First-principles data

DFT (r2SCAN) predicts that HfCu4Cd (F-43m) has a product of λ and the phonons' mean square energy in r2SCAN of 19 meV² and a logarithmic mean energy of the phonons that couple of 13.9 meV.
DFT (r2SCAN) gives MgAg3 (I4/mmm) a product of λ and the phonons' mean square energy in r2SCAN of 54 meV² and a logarithmic mean energy of the phonons that couple in r2SCAN of 13.2 meV.
DFT (r2SCAN) gives LiCu2Si (Fm-3m) a product of λ and the phonons' mean square energy in r2SCAN of 194 meV² and a logarithmic mean energy of the phonons that couple in r2SCAN of 19.4 meV.
DFT (r2SCAN) predicts that YCoGa$_3$Ge (I4mm, no. 107) has a product of λ and the phonons' mean square energy in r2SCAN of 94 meV² and a logarithmic mean energy of the phonons that couple in r2SCAN of 13.4 meV.